Computed values

According to r2SCAN meta-GGA, cubic ScMnCo₂ (Fm-3m) has a mass density of 6.83 g cm⁻³, an atomization energy per atom of 4.37 eV atom⁻¹ and a DOS at the Fermi level of 0.59 per eV per atom.
According to r2SCAN meta-GGA, LuThPd (Pnma) has a mass density of 11.12 g cm⁻³, a ΔE vs. competing phases of 124 meV atom⁻¹, an atomization energy per atom of 5.30 eV atom⁻¹ and a DOS at the Fermi level of 1.04 per eV per atom.
According to r2SCAN meta-GGA, NaCd2Bi2 (P-3m1) has a mass density of 7.14 g cm⁻³, a ΔE vs. competing phases of 44 meV atom⁻¹, an atomization energy per atom of 1.72 eV atom⁻¹ and a DOS at the Fermi level of 0.45 per eV per atom.
At the r2SCAN meta-GGA level, orthorhombic YInF₆ (Amm2) shows a mass density of 5.80 g cm⁻³.
According to r2SCAN meta-GGA, tetragonal CrZrF₆ (I4/mmm) has a mass density of 3.07 g cm⁻³, a ΔE vs. competing phases of 55 meV atom⁻¹ and an atomization energy per atom of 5.31 eV atom⁻¹.
According to r2SCAN meta-GGA, La9Ni2Sb8 (P31m) has a mass density of 6.23 g cm⁻³, a ΔE vs. competing phases of 100 meV atom⁻¹ and an atomization energy per atom of 4.66 eV atom⁻¹.
At the r2SCAN meta-GGA level, tetragonal Pa₂USi (I4/mcm) shows a mass density of 14.42 g cm⁻³, a ΔE vs. competing phases of 13 meV atom⁻¹, an atomization energy per atom of 6.02 eV atom⁻¹ and a DOS at the Fermi level of 1.09 per eV per atom.
At the r2SCAN+rVV10 level, NaAgAl2S4 (Pc) shows a mass density of 2.97 g cm⁻³, a ΔE vs. competing phases of 15 meV atom⁻¹ and an atomization energy per atom of 4.15 eV atom⁻¹.
According to r2SCAN+rVV10, NaMg2PCl2 (P-3m1) has a mass density of 2.08 g cm⁻³ and an atomization energy per atom of 3.41 eV atom⁻¹.
According to r2SCAN+rVV10, trigonal TaIn₈S (P-3m1) has a mass density of 7.76 g cm⁻³, an atomization energy per atom of 3.44 eV atom⁻¹ and a DOS at the Fermi level of 0.42 per eV per atom.
At the r2SCAN+rVV10 level, orthorhombic CsFePO₄ (Pnma) shows a mass density of 4.00 g cm⁻³, a ΔE vs. competing phases of 23 meV atom⁻¹ and an atomization energy per atom of 5.15 eV atom⁻¹.
According to r2SCAN+U+rVV10, tetragonal MnGeO₄ (I4₁md) has a mass density of 5.74 g cm⁻³ and a ΔE vs. competing phases of 1 meV atom⁻¹.